Computed values

## C24H16N2 [Cm]
r2SCAN+rVV10 results
distance between the nearest carbon and hydrogen atoms: 1.08 angstrom
distance between the nearest carbon and nitrogen atoms: 1.33 angstrom
nearest-neighbour spacing d(C–C): 1.37 angstrom

## Cd2SbP2I [C2/c]
r2SCAN+rVV10 results
nearest-neighbour spacing d(P–P): 2.19 angstrom
distance between the nearest antimony and phosphorus atoms: 2.53 angstrom
distance between the nearest cadmium and phosphorus atoms: 2.57 angstrom
distance between the nearest cadmium and iodine atoms: 3.00 angstrom

## Ag2SnSbTe4 [P2/m]
r2SCAN+rVV10 results
distance between the nearest silver and tellurium atoms: 2.96 angstrom
distance between the nearest antimony and tellurium atoms: 3.07 angstrom
distance between the nearest tin and tellurium atoms: 3.07 angstrom

## Ti2NiP2 [P63/mmc]
r2SCAN results
distance between the nearest nickel and phosphorus atoms: 2.11 angstrom
distance between the nearest titanium and phosphorus atoms: 2.47 angstrom

## BaMg5 [F-43m]
r2SCAN results
nearest-neighbour spacing d(Mg–Mg): 3.10 angstrom
distance between the nearest barium and magnesium atoms: 3.66 angstrom

## C4N5S3Cl3 [P21/m]
r2SCAN+rVV10 results
distance between the nearest carbon and nitrogen atoms: 1.30 angstrom
distance between the nearest nitrogen and sulfur atoms: 1.52 angstrom
distance between the nearest carbon and sulfur atoms: 1.75 angstrom
distance between the nearest sulfur and chlorine atoms: 2.00 angstrom

## K2AgSnBr6 [I4/m]
r2SCAN+rVV10 results
distance between the nearest silver and bromine atoms: 2.75 angstrom
distance between the nearest tin and bromine atoms: 2.77 angstrom
distance between the nearest potassium and bromine atoms: 3.42 angstrom

## Ca2YPt4Ga3 [P-4m2]
r2SCAN results
distance between the nearest platinum and gallium atoms: 2.47 angstrom
distance between the nearest yttrium and platinum atoms: 2.76 angstrom
distance between the nearest calcium and gallium atoms: 3.20 angstrom